Calculated properties

Crystal & Space group & System & Functional & Remark & Result \\
\hline
single Mo interstitial in amorphous SiO$_2$ containing one OH group for every six Si atoms & - & averaged over the lowest-energy site in each cell & HSE06 on r²SCAN geometries & not checked against measurements; the glass is a bond-switching model & transition level above valence band (+3/+2) 1.34 eV; transition level above valence band (+2/+1) 2.62 eV; transition level above valence band (+1/0) 4.13 eV \\
In-Ga-O in the amorphous phase (In:Ga at. ratio 3:1) & - & O atom (bonded to 1 In and 2 Ga; to 1 In and 3 Ga without the defect; 3.74 Å from the defect) at interstitial H (charge -1; as a hydroxyl; nearest metals Ga at 2.4 Å, Ga at 2.5 Å, In at 2.7 Å, Ga at 2.8 Å and In at 3.0 Å) & DFT-r2SCAN & not checked against measurements; a learned potential made the glass; it may ionize in a larger cell; metals trap two of the electrons, and in HSE06 such forms are almost never as stable as charge +1; includes a lasting rearrangement of the glass; without the cell's charged background, about 0.2 eV higher per unit of positive charge; with the core hole its sign may differ & initial-state O 1s binding-energy shift (relative to its element's mean in the defect-free film) -0.09 eV; initial-state O 1s binding-energy shift (relative to the same atom without the defect) -0.25 eV \\
ZB InAs & - & fluorine interstitial defect, charge state -1, free-carrier scattering neglected, defect concentration 1 × 10²⁰ cm⁻³ & PBEsol (partly with r²SCAN force constants) + T-matrix and Boltzmann transport & the same calculation in r2SCAN missed its lab check on dopants that give free carriers; the defect's scattering is probably a little low; the host's gap nearly or wholly closes in this functional & mean phonon-defect scattering rate from the force-constant change alone (0.5 THz) 0.092 ns⁻¹; mean phonon-defect scattering rate from the force-constant change alone (1 THz) 3.9 ns⁻¹; mean phonon-defect scattering rate from the force-constant change alone (1.5 THz) 40 ns⁻¹; mean phonon-defect scattering rate from the force-constant change alone (2 THz) 23 ns⁻¹ \\
Ru$_2$Si & #62 & Si randomly substituted for Ru, c = 6.2/100 per lattice site, or 9% relative to Ru sites only, static ions, directional average & LDA + Kubo-Greenwood on PBEsol geometries & not checked against measurements & residual resistivity 176 μΩ cm; residual resistivity per defect concentration 28 μΩ cm per % of sites \\